DFT results

indium monotelluride-I, (100) slab, d_slab = 4.3 Å by PBE → E_vac − E_CBM 4.35 eV